DFT results

Crystal & Symmetry & Case & Functional & Remark & Result \\
\hline
tetragonal MoSi2 & I4/mmm & osmium interstitial migration & RPBE on r2SCAN geometries & not checked against measurements & in-plane migration barrier, (001) plane 2.12 eV; migration energy for three-dimensional diffusion 2.53 eV \\
amorphous Ga2O3 & - & O atom (bonded to 3 Ga; 3.87 Å from the defect) at interstitial H (charge +1; as a hydroxyl; nearest metals Ga at 2.4 Å, Ga at 2.7 Å, Ga at 3.1 Å, Ga at 3.3 Å and Ga at 3.3 Å) & LAK on r2SCAN geometries & such values missed their lab check; a learned potential made the glass & C_Q (e²qQ/h) of ¹⁷O 4.27 MHz \\
monoclinic HfO2 & - & (Sn_Hf–Sr_Hf) defect complex, charge -2, atom: Sn with 6 O at 1.95 to 2.15 Å, part of the defect & PBEsol ΔSCF on r2SCAN geometries & such values missed their lab check, which had only other elements & Sn 3d core-level shift with respect to Sn_Hf in the 0 charge state -0.49 eV \\
Mn4 on θ-TaN(0001) terminated by a full NH layer in place of the next N & - & lowest form found, unreacted with the surface & DFT-PBEsol & the same calculation in r2SCAN+rVV10 missed its lab check; rests on an intact structure that is metastable against reacting with the surface; an idealized termination & cluster binding energy per atom vs. separated adatoms on the surface (positive = bound) -0.07 eV; dissociation energy for loss of one atom as an isolated adatom -0.61 eV; cluster binding energy per atom with respect to atoms in vacuum (> 0 if bound) 2.92 eV; binding energy relative to separate adsorbed clusters of 2 and 2 atoms (positive if bound) -0.11 eV \\
gaseous ethane (C2H6) & - & C atom (bonded to 3 H and C; one of 2 alike), isolated molecule & all-electron r2SCAN ΔSCF on r2SCAN+rVV10 geometries & - & C 1s chemical shift referenced to the carbon atom bonded to 4 H in the free CH4 molecule -0.12 eV \\
an N vacancy with added 2 H near the interface of pseudomorphic Al0.25Ga0.75N on GaN(0001) & - & 1.0 Å into the Al0.25Ga0.75N from interface 1, the Ga face, (0001), of GaN against Al0.25Ga0.75N & DFT-HSE06 & one site in one model; not checked against measurements & passivation reaction energy relative to H2 molecules, with the Fermi level at GaN midgap (negative if exothermic) 0.47 eV \\
cubic InP & F-43m & Re_In, charge 0, atom: In with 4 P at 2.56 to 2.61 Å, 4.1 Å from the defect & r2SCAN ΔSCF & such values missed their lab check, which had only other elements; one k-point can split like atoms by about 0.3 eV & In 3d XPS chemical shift relative to the defect-free host -0.13 eV; In 3d initial-state CLS vs. defect-free bulk -0.03 eV; core-hole screening component of the indium 3d XPS chemical shift vs. the defect-free crystal -0.10 eV \\
reaction Ru(cod)(CO)3* → Ru(cyclo[CCH2CH2CHCHCH2CH2CH])(CO)3* + H* on Ru(0001) & - & cod: 1,5-cyclooctadiene & harmonic transition-state theory on rev-vdW-DF2 & this method missed its lab check on barriers; a ligand is bound by another atom than usual; an adsorbate's ring lies on the surface, and has nearly left its metal & log₁₀(k_−1/s⁻¹), reverse step, per site with θ = 1 for each reacting adsorbate, T = 300 °C 4.5 \\
initially bare Si(111), with adatoms and rest atoms (2×2), after adsorbing 7.8 HF per nm² & - & removal of one surface atom as SiF2(g), 1.53 nm² cell & rev-vdW-DF2//r2SCAN+rVV10 & not checked against measurements; a rebuilt layer, which a real surface needn't reach; an upper bound & energy of removal at the most favourable site found, using surface ligands where any are needed 1.31 eV \\
Nb2N & P-31m & Be migration by the vacancy mechanism, on Nb's site, paired with a vacancy of Nb & DFT-r2SCAN & not checked against measurements; activation energies built on it missed their lab check & in-plane migration barrier, (001) plane 2.65 eV; upper-bound activation energy for migration in three dimensions 3.20 eV; highest transition-state energy among the impurity hops, referenced to the ground-state impurity–vacancy complex 2.65 eV \\
amorphous In-Ga oxide (In:Ga = 1:2) & - & O atom (bonded to 1 In and 2 Ga at 1.86 to 2.26 Å), defect-free, quenched sample 3 & DFT-r2SCAN & such values missed their lab check; a learned potential made the glass & C_Q (e²qQ/h) of ¹⁷O 5.44 MHz; asymmetry parameter of the nuclear quadrupole interaction 0.18 \\
hydroxylated (101) face of α-cristobalite SiO2 with 4.9 OH nm⁻² present as single silanols & - & band of the O-H stretch of weakly hydrogen-bonded OH bonded to Si (the higher in wavenumber of 2 such; 2 modes per cell) at the reacting site before the step Hf-O-H* + HfCl4 → Hf-O-HfCl3* + HCl (earlier: HfCl4 binds at O-H and loses Cl as HCl, then H2O replaces the grafted group's Cl with OH, releasing HCl (three times)), 1.6 nm² cell & r2SCAN+rVV10 & not checked against measurements & IR intensity per cell from the dynamic dipole normal to the surface 17 km/mol \\
CH2C(O)CHC(CH2)O* → CH2C(O)CHC(CH)O* + H* on Rh(100) & - & - & optB88-vdW//rev-vdW-DF2 & the same calculation in rev-vdW-DF2 missed its lab check & reaction barrier measured from the adsorbed reactant 0.86 eV \\
Ti_ad on free-standing ML 2H-WSe2 at 2% tensile biaxial strain & - & - & DFT-HSE06 & not checked against measurements & binding energy of the free neutral atom to the sheet (positive if bound) 1.90 eV \\
amorphous In-Ga-Zn oxide (In:Ga:Zn = 1:2:1) & - & O atom (bonded to 1 In, 1 Ga and 1 Zn at 1.80 to 2.10 Å), defect-free, quenched sample 5 & HSE06 on r2SCAN geometries & such values missed their lab check; a learned potential made the glass & C_Q (e²qQ/h) of ¹⁷O 4.82 MHz \\
clean α-Al2O3(1-102) surface & - & ordered monolayer of the carboxylic acid C5H10O2 (R-COOH → RCOO* + H*, R = butyl, H* on a surface anion), 4.11 molecules per nm², 1 per cell & rev-vdW-DF2 & not checked against measurements & ΔE_rxn per molecule (vs uncoated surface + gas, negative if favourable) -3.24 eV; areal reaction energy ΔE/A (uncoated surface and gas as reference, ΔE < 0 favorable) -13.3 eV/nm² \\
amorphous gallium zinc oxide with an atomic Ga:Zn ratio of 1:2 & - & O atom (bonded to 2 Ga and 2 Zn; 2.57 Å from the defect) at an O vacancy holding one H (charge -1; as H on metal; the missing O was bonded to 1 Ga and 2 Zn; nearest metals Zn at 1.5 Å, Ga at 1.6 Å, Zn at 1.9 Å, Ga at 3.2 Å and Zn at 3.2 Å) & DFT-r2SCAN & such values missed their lab check; a learned potential made the glass; metals trap two of the electrons, and in HSE06 such forms are almost never as stable as charge +1 & C_Q (e²qQ/h) of ¹⁷O 2.82 MHz; asymmetry parameter of the nuclear quadrupole interaction 0.81 \\
2H-WS2 (P63/mmc) substitutionally doped with iron to 7.7×10²⁰ cm⁻³ (4.17% of the tungsten sites) & - & bulk layered crystal, periodic array of neutral dopants, at the undoped r2SCAN+rVV10 lattice, site symmetry -6m2, no spin-orbit coupling & LAK on r2SCAN+rVV10 geometries & not checked against measurements; another form is close in energy, and other methods may prefer it & EC(doped) − EC(undoped) with the host cores aligned 0.053 eV; spectral weight retained by the conduction band edge 85 %; Fe character of the CBM 8.5 %; conduction-band-edge spin splitting ΔEc (minority − majority) -0.109 eV \\
β-Ga2O3 (space group C2/m) doped with 3.2×10²¹ cm⁻³ Re (8.33% substitution on the Ga sublattice) & - & periodic array of neutral dopants, site beside 6 O, at the undoped r2SCAN lattice, no spin-orbit coupling & HSE06 on r2SCAN geometries & not checked against measurements & total spin moment per impurity 2 μB; local magnetization on Re 1.65 μB; contribution of Re's neighbours to the magnetic moment 0.11 μB \\
ZrO2(-111) (monoclinic), fluorinated, 18.0 F per nm² & - & etch step *ZrF4 + HCl(g) → *ZrF4-Cl + H (on 1 O), where Cl is shared with Zr (HCl splitting its H-Cl bond), at a site with one Zr that starts bonded to O at 1.97, O at 1.99, O at 2.24, F at 2.02, F at 2.07, F at 2.16 and F at 2.36 Å, 1.33 nm² cell & r2SCAN+rVV10 & the saddle may be that of another motion; the surface is metastable, as it has a lower form; charges from the smooth valence density & Bader charge on the reacting Zr in the TS 2.71 e; Bader charge on the reacting O in the TS -1.38 e; Bader charge on the reacting Cl in the TS -0.58 e; Bader charge on the reacting H in the TS 0.72 e \\
additional Ar atom in a-Ti35Al15N50 & - & mean over cells, without zero-point energy & RPBE on rescaled r2SCAN geometries & not checked against measurements; a site's energy may be too low, if the glass itself settled; a cell of the glass isn't fully settled; the settled glass's own saddles weren't calculated, which makes the barrier unsure; a most stable site has a host atom moved to another place, and a lower one may have been missed; an unconverged hop may be higher; the glass itself settled at a site, which makes this unsure; for H in metallic glasses such barriers are mostly above the measured ones; a learned potential made the glass & diffusion barrier 4.56 eV \\
non-crystalline InGaZnO4 & - & O atom (bonded to 2 In and 2 Ga; to 2 Ga and 1 Zn without the defect; 1.70 Å from the defect) at an O vacancy with one H 4.1 Å away (charge -1; as H on metal; the missing O was bonded to 2 Ga and 1 Zn; the metals nearest to the vacant site are In at 2.0 Å, In at 2.1 Å, In at 2.4 Å, Ga at 2.8 Å and Ga at 3.5 Å) & DFT-r2SCAN & not checked against measurements; a learned potential made the glass; it may ionize in a larger cell; metals trap two of the electrons, and in HSE06 such forms are almost never as stable as charge +1; without the cell's charged background, about 0.2 eV higher per unit of positive charge; with the core hole its sign may differ & ΔEB(O 1s, initial state) with respect to the pristine-film O average 0.13 eV; change in the atom's initial-state O 1s binding energy on introducing the defect 0.11 eV \\
amorphous indium zinc oxide with an atomic In:Zn ratio of 5:1 & - & In atom (bonded to 5 O at 2.09 to 2.22 Å) (the higher in coupling of 2 such), defect-free, quenched sample 6 & DFT-r2SCAN & such values missed their lab check, which had only other elements; a learned potential made the glass & ¹¹⁵In nuclear quadrupole coupling constant (C_Q) 241 MHz; asymmetry parameter of the nuclear quadrupole interaction 0.25 \\
H-occupied O vacancy in amorphous In-Sc oxide with In:Sc = 5:1 & - & mean over sites & HSE06 (relaxed in HSE06) & a learned potential made the glass; not checked against measurements; leaves out levels buried in the valence band, so may be too shallow; some of its traps are shallow in r2SCAN, and may ionise in a larger cell & position of the filled Kohn-Sham defect state relative to the CBM, q = -1 -1.01 eV \\
Br-doped InGaZnO4 (R3m, 1.56% of O sites, 7.7×10²⁰ cm⁻³) & - & crystal with Ga and Zn in separate layers, periodic array of neutral dopants, site beside 1 Ga and 3 Zn, at the undoped r2SCAN lattice, no spin-orbit coupling & LAK on r2SCAN geometries & the same calculation in HSE06 missed its lab check & shift of the absorption onset to higher energy on filling the rigid bands of the undoped host with as many electrons 0.979 eV; electron optical mass (pristine host, rigid-band model, same carrier concentration) 0.394 m_e; bare plasma frequency ωp of the pristine host under rigid-band n-type doping to the same carrier density 1.64 eV \\
[Mg(C6H5O2)(H2O)4]⁺(aq) = [Mg(C6H4O2)(H2O)4](aq) + H⁺(aq) & - & ligand, in any protonation state: catecholate & r2SCAN-D4/SMD//B3LYP-D4 with no outer waters and a literature proton hydration energy & the same calculation in ωB97M-V/SMD missed its lab check; the method's mean absolute error on like measurements is 4.0 log units & dissociation constant (pKa, 25 °C) 8.4 \\
4H-SiC(000-1), with one H on each top C atom, after adsorbing 6.1 H per nm² & - & 0.98 nm² cell & r2SCAN+rVV10 & a rebuilt layer, which a real surface needn't reach; on the hexagonally stacked one of this polytype's two terraces & back-bond scission count per cell 3 \\
normal Si-Si bond with an extra F atom near the interface of SiO2 on the (001) face of Si0.75Ge0.25 strained to Si & - & 1.5 Å into the Si0.75Ge0.25 from interface 1 & DFT-HSE06 & one site in one model; the passivant doesn't stay bonded at the defect; the defect moves or rebonds away from this site; its depth differs with its charge; not checked against measurements & passivation reaction energy relative to F2 molecules, with the Fermi level at Si0.75Ge0.25 midgap (negative if exothermic) -3.54 eV; defect passivation reaction energy from HF evolving 1/2 H2, exothermic negative, EF at midgap of Si0.75Ge0.25 -0.64 eV \\
H interstitial in amorphous In-Ga-Zn-O (In:Ga:Zn = 2:1:3) & - & 162-atom sample no. 1 & HISS & a learned potential made the glass; the activation energy is too high, to judge by measurements & macroscopic migration barrier, highest saddle on the easiest long-range path minus deepest-site energy, q = +1 1.42 eV \\
a regular Si-Si bond with added N near the interface of SiO2 on Si(001) & - & 0.2 Å into the amorphous SiO2 from interface 2 & DFT-HSE06 & one site in one model; its rebonding leaves an atom further out short of a bond; not checked against measurements & binding energy referenced to a single N atom in vacuum (n-type limit with EF at the Si CBM, positive for exothermic binding) 5.12 eV \\
Ni(CO)4* → Ni(CO)3* + CO* on the (111) face of NiSi, Ni/Si-terminated, with 3.5 CH3 nm⁻² preadsorbed & - & 1.16 nm² cell & optB88-vdW//rev-vdW-DF2 & the same calculation in rev-vdW-DF2 missed its lab check on clean surfaces' barriers; the layer rearranges into a higher form than its reference, and a lower one may exist & reaction barrier measured from the adsorbed reactant 0.55 eV; transition-state energy relative to the gas-phase reactant 0.01 eV \\
amorphous phase of In-Ga-Zn-O with 2:3:1 cation stoichiometry & - & O atom (bonded to 2 In and 1 Zn; 3.23 Å from the defect) at an O vacancy holding one H (charge +1; as H on metal; the missing O was bonded to 2 Ga and 1 Zn; nearest metals Ga at 1.7 Å, Ga at 1.7 Å, Zn at 2.6 Å, Ga at 3.5 Å and Zn at 3.5 Å) & LAK on r2SCAN geometries & such values missed their lab check; a learned potential made the glass; includes a lasting rearrangement of the glass & C_Q (e²qQ/h) of ¹⁷O 4.86 MHz \\